Calculated properties

compound, symmetry, case, method, remark, A(⁹¹Zr) principal value (smallest in magnitude) [MHz], ⁹¹Zr principal hyperfine coupling constant of intermediate magnitude [MHz], zirconium-91 principal hyperfine coupling (largest in magnitude) [MHz]
monoclinic zirconium oxide, "P21/c, #14", "F–Ti complex (F_{O}–Ti_{Zr}), charge -1, spin 1, on the O site with 3 Zr at a mean 2.09 Å, about C1 symmetry, nucleus: Zr with 7 O at 2.09 to 2.27 Å, 3.28 Å from the atom with the most spin", DFT-HSE06, hardly checked against measurements for such a metal; the isotropic part is numerically unsure by about 3 MHz; the isotropic part lacks core polarization, 0.43, 1.84, 2.40